DFT-r2SCAN predicts that CuIrSiS4 [Imma] (at 600 K) has a lattice thermal conductivity (kL) of 7.8 W/(m K), a monoisotopic lattice thermal conductivity of 7.8 W/(m K), a lattice thermal conductivity of a polycrystal with 100 nm grains of 4.3 W/(m K), a lattice thermal diffusivity of 3.3 mm²/s, a volumetric heat capacity at constant volume of 2.39 MJ/(m³ K) and a heat-capacity-weighted relative anharmonic linewidth (% of phonon frequency) of 2.6.
DFT-r2SCAN predicts that Mn3Al10 [P63/mmc] (at 600 K) (remark: metallic, and in good metals electrons carry most of the heat; the lattice part leaves out scattering by electrons, so may be too high) has a κL,a of 3.0 W/(m K), a lattice thermal conductivity κl in the b direction of 3.0 W/(m K) and a lattice thermal conductivity along the c axis of 3.0 W/(m K).
r2SCAN+rVV10 gives stannite Ag2CdSnS4 (at 300 kelvin) a κL,a of 0.64 W/(m K), a lattice thermal conductivity κl in the b direction of 0.64 W/(m K) and a lattice thermal conductivity along the c axis of 0.42 W/(m K).
DFT-r2SCAN gives Cu3Mg2SbO6 [#167] (at 600 kelvin) a lattice thermal conductivity (kL) of 6.4 W/(m K), a monoisotopic lattice thermal conductivity of 6.5 W/(m K), a lattice thermal conductivity of a polycrystal with 100 nm grains of 4.6 W/(m K), a lattice thermal diffusivity of 2.0 mm²/s, a volumetric heat capacity at constant volume of 3.24 MJ/(m³ K) and a heat-capacity-weighted relative anharmonic linewidth (% of phonon frequency) of 3.1.
DFT-r2SCAN predicts that CsSn [#218] (at 300 kelvin) has a lattice thermal conductivity (kL) of 0.25 W/(m K), a monoisotopic lattice thermal conductivity of 0.25 W/(m K), a lattice thermal conductivity of a polycrystal with 100 nm grains of 0.22 W/(m K), a lattice thermal diffusivity of 0.30 mm²/s, a volumetric heat capacity at constant volume of 0.83 MJ/(m³ K) and a heat-capacity-weighted relative anharmonic linewidth (% of phonon frequency) of 5.2.
DFT-r2SCAN predicts that Co4MnS8 [C2/m] (at 300 K) (remark: metallic, and in good metals electrons carry most of the heat; the lattice part leaves out scattering by electrons, so may be too high) has a κL,a of 2.6 W/(m K), a lattice thermal conductivity κl in the b direction of 14 W/(m K) and a lattice thermal conductivity along the c axis of 9.7 W/(m K).
r2SCAN+rVV10 gives CuAl5Te8 [#5] (at 600 kelvin) a lattice thermal conductivity (kL) of 2.6 W/(m K), a monoisotopic lattice thermal conductivity of 2.6 W/(m K), a lattice thermal conductivity of a polycrystal with 100 nm grains of 1.7 W/(m K), a lattice thermal diffusivity of 1.9 mm²/s, a volumetric heat capacity at constant volume of 1.35 MJ/(m³ K) and a heat-capacity-weighted relative anharmonic linewidth (% of phonon frequency) of 2.3.
r2SCAN+rVV10 predicts that BaMg2P2 [#164] (at 600 kelvin) has a κL,a of 3.6 W/(m K), a lattice thermal conductivity κl in the b direction of 3.6 W/(m K) and a lattice thermal conductivity along the c axis of 2.6 W/(m K).
DFT-r2SCAN gives Sr10MgRu4O20 [#87] (at 300 kelvin) a lattice thermal conductivity (kL) of 3.7 W/(m K), a monoisotopic lattice thermal conductivity of 3.7 W/(m K), a lattice thermal conductivity of a polycrystal with 100 nm grains of 2.7 W/(m K), a lattice thermal diffusivity of 1.5 mm²/s, a volumetric heat capacity at constant volume of 2.49 MJ/(m³ K) and a heat-capacity-weighted relative anharmonic linewidth (% of phonon frequency) of 2.6.
r2SCAN+rVV10 gives CsNaS [#129] (at 300 kelvin) a lattice thermal conductivity (kL) of 1.7 W/(m K), a monoisotopic lattice thermal conductivity of 1.7 W/(m K), a lattice thermal conductivity of a polycrystal with 100 nm grains of 1.3 W/(m K), a lattice thermal diffusivity of 1.3 mm²/s, a volumetric heat capacity at constant volume of 1.35 MJ/(m³ K) and a heat-capacity-weighted relative anharmonic linewidth (% of phonon frequency) of 3.1.
r2SCAN+rVV10 gives stannite Cu2CdSiTe4 (at 600 kelvin) a κL,a of 2.4 W/(m K), a lattice thermal conductivity κl in the b direction of 2.4 W/(m K) and a lattice thermal conductivity along the c axis of 1.9 W/(m K).
DFT-r2SCAN predicts that AgGaGeS4 [#82] (at 300 kelvin) has a κL,a of 2.6 W/(m K), a lattice thermal conductivity κl in the b direction of 2.6 W/(m K) and a lattice thermal conductivity along the c axis of 2.9 W/(m K). When AgGaGeS4 (Fdd2) is measured, the thermal conductivity is 0.399 W/(m K) (single crystal, 298 K).
DFT-r2SCAN predicts that chalcopyrite ZnGeAs2 (at 600 kelvin) has a lattice thermal conductivity (kL) of 8.9 W/(m K), a monoisotopic lattice thermal conductivity of 9.0 W/(m K), a lattice thermal conductivity of a polycrystal with 100 nm grains of 4.7 W/(m K), a lattice thermal diffusivity of 4.9 mm²/s, a volumetric heat capacity at constant volume of 1.81 MJ/(m³ K) and a heat-capacity-weighted relative anharmonic linewidth (% of phonon frequency) of 1.6.
DFT-r2SCAN gives PdNb2O6 [C2/c] (at 600 K) a lattice thermal conductivity (kL) of 3.2 W/(m K), a monoisotopic lattice thermal conductivity of 3.2 W/(m K), a lattice thermal conductivity of a polycrystal with 100 nm grains of 2.7 W/(m K), a lattice thermal diffusivity of 1.1 mm²/s, a volumetric heat capacity at constant volume of 2.93 MJ/(m³ K) and a heat-capacity-weighted relative anharmonic linewidth (% of phonon frequency) of 4.4.
DFT-r2SCAN predicts that HgP2 [#33] (at 600 kelvin) has a κL,a of 0.87 W/(m K), a lattice thermal conductivity κl in the b direction of 0.61 W/(m K) and a lattice thermal conductivity along the c axis of 1.1 W/(m K).
DFT-r2SCAN predicts that double perovskite Sr2InOsO6 (at 600 kelvin) has a κL,a of 2.3 W/(m K), a lattice thermal conductivity κl in the b direction of 2.2 W/(m K) and a lattice thermal conductivity along the c axis of 2.3 W/(m K).
r2SCAN+rVV10 predicts that AgIn2SbTe2 [#36] (at 300 kelvin) has a κL,a of 1.6 W/(m K), a lattice thermal conductivity κl in the b direction of 1.4 W/(m K) and a lattice thermal conductivity along the c axis of 1.6 W/(m K).
DFT-r2SCAN predicts that SrCaCuO3 [#12] (at 600 kelvin) has a lattice thermal conductivity (kL) of 3.3 W/(m K), a monoisotopic lattice thermal conductivity of 3.4 W/(m K), a lattice thermal conductivity of a polycrystal with 100 nm grains of 2.7 W/(m K), a lattice thermal diffusivity of 1.1 mm²/s, a volumetric heat capacity at constant volume of 2.95 MJ/(m³ K) and a heat-capacity-weighted relative anharmonic linewidth (% of phonon frequency) of 5.1.
DFT-r2SCAN predicts that perovskite SrIrO3 (at 300 kelvin) has a lattice thermal conductivity (kL) of 3.8 W/(m K), a monoisotopic lattice thermal conductivity of 3.8 W/(m K), a lattice thermal conductivity of a polycrystal with 100 nm grains of 3.0 W/(m K), a lattice thermal diffusivity of 1.4 mm²/s, a volumetric heat capacity at constant volume of 2.77 MJ/(m³ K) and a heat-capacity-weighted relative anharmonic linewidth (% of phonon frequency) of 4.0.
DFT-r2SCAN gives KScS2 [#166] (at 300 kelvin) a κL,a of 7.1 W/(m K), a lattice thermal conductivity κl in the b direction of 7.1 W/(m K) and a lattice thermal conductivity along the c axis of 4.2 W/(m K).
DFT-r2SCAN predicts that Hf3Ge2 [P4/mbm] (at 600 K) (remark: metallic, and in good metals electrons carry most of the heat; by r2SCAN, their part is 16 W/(m K) at 300 K; the lattice part leaves out scattering by electrons, so may be too high) has a lattice thermal conductivity (kL) of 5.8 W/(m K), a monoisotopic lattice thermal conductivity of 5.8 W/(m K), a lattice thermal conductivity of a polycrystal with 100 nm grains of 3.9 W/(m K), a lattice thermal diffusivity of 2.6 mm²/s, a volumetric heat capacity at constant volume of 2.18 MJ/(m³ K) and a heat-capacity-weighted relative anharmonic linewidth (% of phonon frequency) of 0.98.
r2SCAN+U gives MnAuO3 [P21/m] (at 600 K) a κL,a of 6.8 W/(m K), a lattice thermal conductivity κl in the b direction of 16 W/(m K) and a lattice thermal conductivity along the c axis of 9.5 W/(m K).
DFT-r2SCAN gives Ba2Sb2O7 [#74] (at 300 kelvin) a lattice thermal conductivity (kL) of 3.0 W/(m K), a monoisotopic lattice thermal conductivity of 3.0 W/(m K), a lattice thermal conductivity of a polycrystal with 100 nm grains of 2.3 W/(m K), a lattice thermal diffusivity of 1.3 mm²/s, a volumetric heat capacity at constant volume of 2.23 MJ/(m³ K) and a heat-capacity-weighted relative anharmonic linewidth (% of phonon frequency) of 2.3.
r2SCAN+rVV10 gives AgInSiSe4 [#82] (at 600 kelvin) a κL,a of 1.0 W/(m K), a lattice thermal conductivity κl in the b direction of 1.0 W/(m K) and a lattice thermal conductivity along the c axis of 0.89 W/(m K).